Simulation summary

* ordered Cs0.6Na0.4Cl [Immm]: a photodiode's simulation (drift-diffusion, with HSE06's gap and AMSET on r2SCAN's bands) quantum efficiency at 213 nm 0.00 %